Simulation summary

Q: What does r2SCAN give for ScTi2GaC (scandium titanium gallium carbide) (space group P4/mmm)?
A: The average interband ε₂ between 800 and 2500 nm is 9.9.

Q: What does r2SCAN give for intermetallic La2Rh3Au (space group R-3m)?
A: The average interband ε₂ between 800 and 2500 nm is 41.

Task: estimate the r2SCAN result for intermetallic Y2Pd5Cu5 (space group Pmmm).
Answer: average interband ε₂ between 800 and 2500 nm 46

Task: estimate the r2SCAN result for CrB-type titanium monoboride.
Answer: average interband ε₂ between 800 and 2500 nm 14

Task: estimate the r2SCAN result for intermetallic YNb2Pd9 (space group I4/mmm).
Answer: average interband ε₂ between 800 and 2500 nm 25

Q: What does r2SCAN give for La2MgNi3P4 (lanthanum magnesium nickel phosphide) (space group P-4m2)?
A: The average interband ε₂ between 800 and 2500 nm is 23.

Q: What does r2SCAN give for Co2FeGe (cobalt iron germanide) (space group P4/mmm)?
A: The average interband ε₂ between 800 and 2500 nm is 15.

Task: estimate the r2SCAN result for Ba2Mg6Si3 (barium magnesium silicide) (space group P-62m).
Answer: average interband ε₂ between 800 and 2500 nm 15